Simulation summary

DFT-PBE predicts that CaSc4Si3 (space group Cmcm) has a calculated density of 3.01 g cm⁻³, a formation energy ΔE_cp relative to the most competing phases of 67 meV per atom, an energy of cohesion of 4.66 eV per atom and an electronic density of states at the Fermi level N(E_F) of 0.80 per eV per atom.

DFT (r2SCAN) gives LaGdO₃ (space group #156) a calculated density of 7.46 g cm⁻³, a formation energy ΔE_cp relative to the most competing phases of 30 meV per atom and an energy of cohesion of 6.97 eV per atom.